First-principles data

## LiLuSTe (P3m1, #156), (11-20) surface plane, 12.2 Å thin film
r²SCAN results
electron affinity: 2.96 eV